Within r2SCAN+rVV10, BeSiTe₃ (Pcca, No. 54) is found to have a formation energy of -0.2 eV per atom.
Within PBEsol, W₂Mo₂TcN₃ (P3m1, No. 156) (remark: metallic, and in good metals electrons carry most of the heat) is found to have a Debye mean of the sound speeds of 4.11 km/s, a highest sound speed in any direction of 7.54 km/s, a lowest sound speed in any direction of 3.37 km/s, an acoustic impedance of a polycrystal of 88.0 MRayl and a least lattice thermal conductivity at 300 K by Cahill's model of 1.27 W/(m K).